{"compound": "chlorinated α-Al2O3(0001) surface with 5.1 nm⁻² terminal Cl and 5.1 nm⁻² bridging OH", "system": "surface Al atom (bonded to 3 O and Cl, and to O of the adsorbate; 1.8 Å below the adsorbate-free surface's top heavy atom) beside the adsorbed product of the step O-H* + AlMe2(OiPr) → O-AlMe(OiPr)* + CH4, adsorbate coverage of 0.73 per nm²", "method": "r²SCAN+rVV10", "remark": "the product may have lower forms", "shortest Al-O bond distance [Å]": 1.74, "maximum bond distance r_max(Al–O) [Å]": 2.01, "aluminum–chlorine bond length [Å]": 2.27, "bond length between surface Al and adsorbate O [Å]": 1.85}